Calculated properties

1. monoclinic aluminum selenide (space group Cc): r2SCAN 3p-projected electron count per Al site in the occupied bands 1.6, 4p-projected electron count per Se site in the occupied bands 4.6, DOS-weighted average of E − E_VBM over occupied Se 4p states -2.74 eV
2. PuCCl (space group C2/m): r2SCAN+rVV10 bare plasma frequency ω_pl 0.55 eV, Fermi-surface rms average of v_F 1.53 ×10⁵ m/s, electrical resistivity times electron MFP 337 ×10⁻¹⁶ Ω m², minimum plasma frequency 0.03 eV, maximum plasma frequency 0.91 eV, best-axis ρλ 135 ×10⁻¹⁶ Ω m²
3. AuGaGe (space group F-43m): r2SCAN CIE L* 87, CIELAB a* -4, b* value -2, C* 4
4. Y2GeNbN5 (space group Cmc21): r2SCAN 4d-projected electron count per Y site in the occupied bands 1.4, DOS-weighted average of E − E_VBM over occupied Y 4d states -2.75 eV, 4s-projected electron count per Ge site in the occupied bands 0.9, DOS-weighted average of E − E_VBM over occupied Ge 4s states -10.77 eV, 4p-projected electron count per Ge site in the occupied bands 1.2, DOS-weighted average of E − E_VBM over occupied Ge 4p states -4.46 eV
5. hexagonal RhScY (space group P-62m): r2SCAN resistivity × MFP, worst axis 22.0 ×10⁻¹⁶ Ω m²
6. Ti2GaB2 (space group Cmmm): r2SCAN ħω_p (intraband, unscreened) 3.45 eV, smallest principal Drude plasma energy ħω_p 2.82 eV, lowest volume plasmon energy E_p 19.69 eV, solar absorptance at zero transmittance 48 %, VLT (10 nm film) 27 %, spectral width of the indefinite-permittivity range 0.00 eV
7. monoclinic Al9Ni2 (space group P21/c): r2SCAN real part of the dielectric function at 633 nm -11, imaginary part of the dielectric function at 633 nm 41
8. Sr2Ir3AuGe4 (space group P-4m2): r2SCAN density of states at the Fermi level with spin-orbit coupling 0.59 per eV per atom
9. triclinic SnAg2KBr8 (space group P-1): r2SCAN+rVV10 density of states at the Fermi level with spin-orbit coupling 0.11 per eV per atom
10. BaPoTeO6 (space group P312): r2SCAN shifted to the HSE06 gap n_⊥c (λ = 589 nm) 2.09, refractive index at 589 nm for light polarized along c 1.94
11. orthorhombic ZnPtSc (space group Cmcm): r2SCAN real part of the dielectric function at 633 nm -3.9, imaginary part of the dielectric function at 633 nm 12
12. layered perovskite Ta2SrK2O7: r2SCAN elastic constant C11 309 GPa, elastic constant C12 55.5 GPa, elastic constant C13 46.7 GPa, elastic constant C33 145 GPa, elastic constant C44 32.5 GPa, elastic constant C66 81.3 GPa
13. LaMnNiSi2 (space group I-4m2): r2SCAN bare plasma frequency ω_pl 3.76 eV, Fermi-surface rms average of v_F 5.16 ×10⁵ m/s, electrical resistivity times electron MFP 20.2 ×10⁻¹⁶ Ω m², minimum plasma frequency 3.37 eV, maximum plasma frequency 4.43 eV, best-axis ρλ 15.5 ×10⁻¹⁶ Ω m²
14. monoclinic PuPa2Sr3As6 (space group C2/m): r2SCAN+rVV10 As 4p contribution to N(E_F) in states per eV per As atom 0.024
15. LaYO2I2 (space group P4mm): r2SCAN shifted to the HSE06 gap with spin–orbit coupling energy at which direct absorption first reaches 1 per micrometre 4.56 eV, computed E_onset − E_g 0.45 eV, energy at which direct absorption first reaches 10 per micrometre 5.20 eV, direct contribution to the absorption coefficient at 589 nm 0.00 per μm, photovoltaic efficiency limit of a 0.5 μm film from direct optical transitions 0.0 %
16. tetragonal Mg2BaGeSi (space group I4mm): r2SCAN mean imaginary dielectric constant ε₂ due to interband transitions at wavelengths of 800 to 2500 nm 12
17. HfZr3C2Sb2 (space group P3m1): r2SCAN volume 18 Å³/atom
18. Na2LiSrBr5 (space group Cmc21): r2SCAN+rVV10 E_hull 77 meV per atom, cohesion energy 3.39 eV atom⁻¹, mass density 3.41 g/cm^3
19. triclinic Sn3MnCsO8 (space group P1): r2SCAN+U CB effective mass m_e* at 17° from the a* direction 0.34 m₀, electron effective mass at 13° from [11−1] 0.37 m₀, electron effective mass at 8° from [111] 0.50 m₀
20. monoclinic UCr2Tl3Se6 (space group C2/m): HSE06 computed bandgap E_g for a single spin orientation 1.23 eV
21. monoclinic La6PTe3S2 (space group C2/m): r2SCAN+rVV10 real part of the dielectric function at 633 nm 1.0, imaginary part of the dielectric function at 633 nm 2.4
22. C2H8N8O6Sr (space group C2/c): r2SCAN+rVV10 ∂E_g/∂p -1.1 meV/GPa, computed band gap volume deformation potential 0.04 eV, computed direct-gap volume deformation potential a_V 0.34 eV, bulk modulus under hydrostatic loading 33.2 GPa
23. monoclinic C10H24N2O4 (space group C2/m): r2SCAN+rVV10 2p-projected electron count per C site in the occupied bands 2.8, DOS-weighted average of E − E_VBM over occupied C 2p states -4.57 eV, 1s-projected electron count per H site in the occupied bands 0.6, DOS-weighted average of E − E_VBM over occupied H 1s states -5.03 eV, 2p-projected electron count per O site in the occupied bands 4.7, DOS-weighted average of E − E_VBM over occupied O 2p states -2.85 eV
24. orthorhombic In2SrSe4 (space group Fddd): r2SCAN+rVV10 ΔH_f -1.2 eV atom⁻¹